{"formula": "ordered In0.5Al0.5P0.5As0.5", "sg": "Pmm2", "xc": "PBEsol", "mean atomic volume [Å3/atom]": 24.0}
{"formula": "BaAg2HfSeS3", "sg": "P1", "xc": "AM05", "energy relative to the composition-weighted average of BaAg2HfSe4 and BaAg2HfS4 in their I222 forms [meV/atom]": 1.804}
{"formula": "WSi2C3", "sg": "Imm2", "case": "[001] axis strained by +1.5%, remaining dimensions unchanged", "xc": "PET-OMat-S (machine-learned potential)", "remark": "without LO-TO splitting", "ω_max(Γ) [cm-1]": 720}
{"formula": "TiTa2Si2", "sg": "P4/mbm", "xc": "PBEsol", "elastic tensor component C33 [GPa]": 335.1, "elastic tensor component C44 [GPa]": 158.5, "Poisson's ratio from the Hill-averaged bulk and shear moduli": 0.228, "longitudinal sound velocity vl (polycrystalline) [km s⁻¹]": 6.153, "transverse acoustic velocity vT in polycrystalline form [km s⁻¹]": 3.653, "θD from elastic constants [K]": 486.6}
{"formula": "Sr2AuAs", "sg": "R-3m", "xc": "LDA (VWN)", "remark": "doubtful: it includes the strain energy of another functional's geometry", "energy per atom referenced to the Fm-3m structure [meV/atom]": 120.5}
{"formula": "CuAlSi2O6", "sg": "R32", "xc": "HSEsol", "calculated lowest direct band-gap energy E_dir [eV]": 3.227}
{"formula": "fluorine", "sg": "Fmmm", "case": "at 2 GPa", "xc": "PBEsol+D3", "lowest zone-centre optic mode frequency (negative when imaginary) [cm-1]": -45.94}
{"formula": "RbAuC2", "sg": "P4/mmm", "xc": "HSE06", "calculated lowest direct band-gap energy E_dir [eV]": 3.225}
{"formula": "Ga4GeO4", "sg": "I-4", "xc": "SCAN+rVV10", "me* [m₀]": 0.15}
{"formula": "Cs3SeO4H", "sg": "P-43m", "xc": "HSE06+BSE", "lowest direct exciton binding energy [eV]": 0.739, "first bright exciton energy EX [eV]": 3.322, "BSE refractive index at 589 nm": 1.742}
{"formula": "Co2TaSi2", "sg": "I4/mmm", "xc": "r2SCAN+SOC", "DOS within ~0.2 eV of EF [states/eV per atom]": 0.414}
{"formula": "AcScTeO6", "sg": "P312", "xc": "r2SCAN", "remark": "without LO-TO splitting", "ω_max(Γ) [cm-1]": 699}
{"formula": "HfZrMoAu", "sg": "P4mm", "xc": "TPSS", "heat of formation [eV per atom]": -0.36}
{"formula": "iron disilicide", "sg": "Fm-3m", "case": "(001) biaxial strain, ε = +3.6%", "xc": "PET-OMat-S (machine-learned potential)", "E_strained − E_unstrained [meV/atom]": 19.22, "avg. in-plane stress (+ = tension) [GPa]": 6.740}
{"formula": "SrRu2GeAs", "sg": "I4mm", "xc": "PBEsol", "product of resistivity and electron mean free path in the ab plane [10⁻¹⁶ Ω m²]": 21.28, "ρ × λ parallel to the c axis [10⁻¹⁶ Ω m²]": 11.99, "Poisson's ratio from the Hill-averaged bulk and shear moduli": 0.237, "longitudinal sound velocity vl (polycrystalline) [km s⁻¹]": 4.827, "transverse acoustic velocity vT in polycrystalline form [km s⁻¹]": 2.835, "θD from elastic constants [K]": 352.9}
{"formula": "SrAgCuSi2", "sg": "I-4m2", "xc": "LDA", "mean atomic volume [Å3/atom]": 17.8}